Calculated properties

cyclo[CH2CH2CH2CH2CH2CH2] adsorbed on Mo(321) / detailed balance with unit sticking on optB88-vdW//rev-vdW-DF2 (remark: the same calculation in rev-vdW-DF2 missed its lab check on binding energies) / log10 of the desorption rate constant in s⁻¹ (200 °C) 7.8 / log10 of the desorption rate constant in s⁻¹ (300 °C) 9.1 / log10 of the desorption rate constant in s⁻¹ (400 °C) 10.0